compound & space group & system & theory & remark & result \\
\hline
Rh5Pt4 & I4/mmm & - & DFT-r2SCAN & - & volume 14.5 Å³/atom \\
Ca$_{5}$In$_{2}$Sb$_{6}$ & Pbam & (041)-oriented surface & DFT-r2SCAN & - & specific surface energy 0.57 J/m2 \\
TmPt$_{2}$B & P6$_{2}$22 & (10$\bar{1}$0)-oriented surface & RPA, on RPBE's structures & - & ΔE$_{ads}$ of CO at the RPA level -1.41 eV \\
DyPtGa$_{2}$ & Cmcm & V$_{\mathrm{Ga}}^{0}$ & DFT-r2SCAN & 4f moments left out & change in total cell magnetization due to one vacancy 0.00 μ_B \\